DFT results

beta-Y2Si2O7 [C2/m], (110) surface, 5.4 Å film / r2SCAN meta-GGA / IP 6.3 eV